First-principles data

Within DFT-r2SCAN, an O atom (bonded to 2 Ga and 1 Zn; 3.08 Å from the defect) at an O vacancy holding two H (charge 0; as two H on metals; the missing O was bonded to 1 In, 1 Ga and 1 Zn; nearest metals Zn at 2.6 Å, In at 2.6 Å, Ga at 2.7 Å, Zn at 2.9 Å and Zn at 3.2 Å) in reduced-density amorphous InGaZnO₄ (ρ = 5.53 g cm⁻³) (remark: not checked against measurements; a learned potential made the glass; with the core hole its sign may differ) is found to have an initial-state O 1s binding-energy shift (relative to its element's mean in the defect-free film) of -0.18 eV and an initial-state O 1s binding-energy shift (relative to the same atom without the defect) of -0.40 eV.